When GaN(0001) with 1.0 × 10¹⁴ HF/cm² adsorbed on an initial termination of 75% Ga–OH and 25% Ga–H2O (1.05 nm² cell) is calculated with r²SCAN+rVV10 (remark: a rebuilt layer, which a real surface needn't reach; from a provisional projection; the polar slab has an unscreened field; the starting surface has a lower form), the mean ICOHP of the intact back bonds to Ga before the modification (surface N bonded to 1 H of the added atoms) is -5.79 eV and the mean ICOHP of the intact back bonds to Ga after the modification (surface N bonded to 1 H of the added atoms) is -5.60 eV.